triclinic BaCuBiTe$_3$ in P$\bar{1}$, antimony substituting for bismuth, 1 in 6 by BEEF-vdW (remark: doubtful: it includes the strain energy of another functional's geometry) => substitution energy 0.4 eV
Ti2PBi in P63/mmc, S substituting for P, 1 in 8 by r2SCAN => substitution energy -0.5 eV